{"compound": "(210)-oriented Ni4GeB surface", "space_group": "P2_1/m, monoclinic", "method": "the study of adsorption in HSE06 (starting from r2SCAN's structures)", "E_ads(Cl) from HSE06 [eV]": -1.307}
{"compound": "(102)-oriented Ti3Ni4Sb4 surface", "space_group": "I-42m, tetragonal", "method": "the study of adsorption in HSE06 (starting from r2SCAN's structures)", "E_ads(Cl) from HSE06 [eV]": -2.50}
{"compound": "(10-10)-oriented Ti3GeC2 MAX phase surface", "method": "the study of adsorption in HSE06 (starting from r2SCAN's structures)", "E_ads(Cl) from HSE06 [eV]": -1.686}
{"compound": "(110)-oriented Ti2PdCu2 surface", "space_group": "Immm, orthorhombic", "method": "the study of adsorption in HSE06 (starting from r2SCAN's structures)", "E_ads(Cl) from HSE06 [eV]": -2.379}
{"compound": "(111)-oriented face-centered cubic aluminum surface", "method": "the study of adsorption in HSE06 (starting from r2SCAN's structures)", "E_ads(Cl) from HSE06 [eV]": -1.191}
{"compound": "TiPd2Al3", "space_group": "P4/mmm", "system": "(103) surface", "method": "the study of adsorption in HSE06 (starting from r2SCAN's structures)", "E_ads(Cl) from HSE06 [eV]": -2.114}
{"compound": "(112)-oriented Rh2ZrGa surface", "space_group": "I4/mmm, tetragonal", "method": "the study of adsorption in HSE06 (starting from r2SCAN's structures)", "E_ads(Cl) from HSE06 [eV]": -1.65, "adsorption energy E_ads of CO calculated with the HSE06 hybrid functional [eV]": -1.59, "difference in adsorption energy (Cl minus CO) at the HSE06 level [eV]": -0.06}
{"compound": "(110)-oriented Mg6Ni surface", "space_group": "Cmcm, orthorhombic", "method": "the study of adsorption in HSE06 (starting from r2SCAN's structures)", "E_ads(Cl) from HSE06 [eV]": -1.99, "adsorption energy E_ads of OH calculated with the HSE06 hybrid functional [eV]": -1.67, "difference in adsorption energy (Cl minus OH) at the HSE06 level [eV]": -0.318}
{"compound": "(112)-oriented ScIrAl5 surface", "space_group": "P4/mmm, tetragonal", "method": "the study of adsorption in HSE06 (starting from r2SCAN's structures)", "E_ads(Cl) from HSE06 [eV]": -1.934}
{"compound": "ScTi2N3", "space_group": "P-3m1", "system": "(01-12) surface", "method": "the study of adsorption in HSE06 (starting from r2SCAN's structures)", "E_ads(Cl) from HSE06 [eV]": -1.797}
{"compound": "(101)-oriented ZrMo2Al4 surface", "space_group": "I4/mmm, tetragonal", "system": "slab: large", "method": "the study of adsorption in HSE06 (starting from r2SCAN's structures)", "E_ads(Cl) from HSE06 [eV]": -1.223}
{"compound": "(11-1)-oriented TiNb2C2 surface", "space_group": "C2/c, monoclinic", "method": "the study of adsorption in HSE06 (starting from r2SCAN's structures)", "E_ads(Cl) from HSE06 [eV]": -2.92}